Calculated properties

Cu2CdSiSe3Te in Cm, (010) surface, 4.1 Å film by SOGGA -> ionisation energy 5.31 eV
hexagonal LiBa2AgP2 in P-6m2, #187, (11-20) face, slab thickness = 11.1 Å by GGA-PBEsol -> ionisation energy 3.25 eV
KNaGe2As2, (11-20) film, about 8 Å thick by HSE12s -> ionisation energy 3.45 eV
monoclinic NaO2Cl in C2/c, #15, (100) face, slab thickness = 8.7 Å by TASK -> ionisation energy 5.17 eV